Compound  Space group  Theory  Remark  Result
BaGd2NiO5  Immm  Boltzmann equation in r2SCAN+U  without scattering by spins  ratio of the best direction's lattice thermal conductivity to the worst's at 300 K by the Boltzmann equation in r2SCAN+U 1.63; lattice thermal conductivity in its worst direction at 300 K by the Boltzmann equation in r2SCAN+U 2.29 W/(m K); mean lattice thermal conductivity at 300 K by the Boltzmann equation in r2SCAN+U 2.96 W/(m K); mean lattice thermal conductivity in r2SCAN+U at 300 K in grains of 50 nm 2.2 W/(m K)
ZrVO4  P2/c, #13  Boltzmann equation in r2SCAN+U  without scattering by spins  ratio of the best direction's lattice thermal conductivity to the worst's at 300 K by the Boltzmann equation in r2SCAN+U 1.74; lattice thermal conductivity in its worst direction at 300 K by the Boltzmann equation in r2SCAN+U 6.12 W/(m K); mean lattice thermal conductivity at 300 K by the Boltzmann equation in r2SCAN+U 8.71 W/(m K)
wolframite-type MnMoO4  P2/c, #13  Boltzmann equation in r2SCAN+U  without scattering by spins  ratio of the best direction's lattice thermal conductivity to the worst's at 300 K by the Boltzmann equation in r2SCAN+U 2.63; lattice thermal conductivity in its worst direction at 300 K by the Boltzmann equation in r2SCAN+U 2.71 W/(m K); mean lattice thermal conductivity at 300 K by the Boltzmann equation in r2SCAN+U 4.76 W/(m K); mean lattice thermal conductivity in r2SCAN+U at 300 K in grains of 50 nm 3.5 W/(m K)
KCrO2  P63/mmc  Boltzmann equation in r2SCAN+U  without scattering by spins  ratio of the best direction's lattice thermal conductivity to the worst's at 300 K by the Boltzmann equation in r2SCAN+U 2.07; lattice thermal conductivity in r2SCAN+U at 300 K in the worst direction 13.7 W/(m K); mean lattice thermal conductivity at 300 K by the Boltzmann equation in r2SCAN+U 23.53 W/(m K)
MgCoTi(AsO4)3  R3c  Boltzmann equation in r2SCAN+U  without scattering by spins  ratio of the best direction's lattice thermal conductivity to the worst's at 300 K by the Boltzmann equation in r2SCAN+U 1.05; lattice thermal conductivity in its worst direction at 300 K by the Boltzmann equation in r2SCAN+U 2.35 W/(m K); mean lattice thermal conductivity in r2SCAN+U at 300 K 2.39 W/(m K)
Cu2NiTeO6  I212121  Boltzmann equation in r2SCAN+U  without scattering by spins  ratio of the best direction's lattice thermal conductivity to the worst's at 300 K by the Boltzmann equation in r2SCAN+U 1.05; lattice thermal conductivity in its worst direction at 300 K by the Boltzmann equation in r2SCAN+U 1.32 W/(m K); mean lattice thermal conductivity in r2SCAN+U at 300 K 1.30 W/(m K)
V3Si2O8  Pc  Boltzmann equation in r2SCAN+U  without scattering by spins  ratio of the best direction's lattice thermal conductivity to the worst's at 300 K by the Boltzmann equation in r2SCAN+U 1.04; lattice thermal conductivity in its worst direction at 300 K by the Boltzmann equation in r2SCAN+U 14.40 W/(m K); mean lattice thermal conductivity in r2SCAN+U at 300 K 14.6 W/(m K)
VO  Pmmn, #59  Boltzmann equation in r2SCAN+U  without scattering by spins  ratio of the best direction's lattice thermal conductivity to the worst's at 300 K by the Boltzmann equation in r2SCAN+U 1.32; lattice thermal conductivity in its worst direction at 300 K by the Boltzmann equation in r2SCAN+U 55.59 W/(m K); mean lattice thermal conductivity in r2SCAN+U at 300 K 63.84 W/(m K)